First-principles data

| compound | space group | case | functional | remark | result |
|---|---|---|---|---|---|
| silver tin bismuth telluride (Ag2SnBiTe4) | P2/m | neutral Ag-on-Sn antisite defect, 32-atom supercell, elemental reference states | PBEsol | - | formation energy 0.98 eV |
| ordered PbSe0.5Te0.5 | Pm | As-for-Te substitution (site 3 of 3), 1 of 6 replaced | r²SCAN+rVV10 | doubtful | substitution energy 1.08 eV |
| Sc-Ru-Ni compound Sc2Ru3Ni | R-3m | Zr-for-Sc substitution, 1 of 8 replaced | r²SCAN | - | lattice constant a 5.093 Å; lattice constant c 12.42 Å; mean distance from the doped site to its 16 nearest neighbours 3.019 Å; change in volume per atom 0.195 % |
| Br1 Co1 Te1 | C2/m | two-dimensional (2D) nanosheet, 1L | LDA | doubtful: it includes the strain energy of another functional's geometry | formation energy -0.33 eV per atom |
| cobalt nickel tungsten phosphide (CoNiW2P4) | P-3m1 | - | PBEsol | - | volume 13.0 Å³ per atom |
| SrNbIr | P4/nmm | - | r²SCAN+D3(BJ) | - | density of states within about 0.2 eV of the Fermi level 0.760 states/eV per atom |
| TaV2SnS8 | P2/m | - | BEEF-vdW | - | volume 21.8 Å³ per atom |
| cadmium selenide (CdSe) | Fm-3m | Hf-for-Cd substitution, 12.5% Hf-doped | r²SCAN | - | lattice constant a 5.718 Å; mean distance from the doped site to its 6 nearest neighbours 2.727 Å; change in volume per atom 1.728 % |
| La-Pd-Pb compound LaPdPb | P31m | Sn-for-Pb substitution, 1 of 9 replaced | HSE06 | - | density of states within about 0.4 eV of the Fermi level 0.307 states/eV per atom |
| Fe-Zn compound Fe4Zn3 | I4/mmm | (001)-oriented surface, film 10.0 angstroms in thickness | r²SCAN | - | density of states within about 0.2 eV of the Fermi level 0.583 states/eV per atom; spin polarisation near the Fermi level -43.11 %; largest spin moment on one atom 2.788 μB |
| scandium indium aluminum nitride (ScIn2AlN4) | P3m1 | Zn-for-Al substitution, 1 of 4 replaced | revPBE0 | - | computed gap between filled and empty levels 0.000 eV; net spin moment of the cell 1 μB; largest spin moment on one atom 0.140 μB |
| FePt3 | P4/mmm | Sn substituting for Fe, 1 in 8 | r²SCAN | - | density of states within about 0.4 eV of the Fermi level 0.679 states/eV per atom; spin polarisation near the Fermi level -1.91 %; net spin moment of the cell 5.511 μB; largest spin moment on one atom 3.639 μB |